Computed values

PBEsol ΔSCF on r2SCAN+rVV10 geometries predicts that a surface Ti atom (bonded to 5 O and H; 1.7 Å below the adsorbate-free surface's top heavy atom) beside intact adsorbed trisilylamine on hydroxyl-covered anatase TiO2(001) with a terminal OH density of 4.7 × 10¹⁴ cm⁻² (adsorbed at a surface density of 0.78 × 10¹⁴ per cm²) (remark: its lab check passed, but had no case like this; the real surface's full reconstruction is left out; its calibration, in a metal, may not carry over; less sure for a transition metal in a compound) has a core-level Ti 2p3/2 binding energy (from the vacuum level of the adsorbate-free surface, calibrated to one measured line) of 462.96 eV.

RPBE ΔSCF on r2SCAN+rVV10 geometries predicts that a surface Ti atom (bonded to 5 N, and to Si of the adsorbate; 0.1 Å below the adsorbate-free surface's top heavy atom; one of 2 alike) beside the adsorbed product of the step SiCl3* → SiCl2* + Cl* (earlier: Si2Cl6 dissociates at its bond to SiCl3; SiCl3 = trichlorosilyl) on bare, unpassivated (100) TiN (adsorbed at a surface density of 0.86 × 10¹⁴ per cm²) (remark: its lab check passed, but had no case like this; the program warned about the relaxation's electronic state; its calibration, in a metal, may not carry over; the product may have lower forms) has a core-level Ti 2p3/2 binding energy (from the Fermi level, calibrated to one measured line) of 454.66 eV.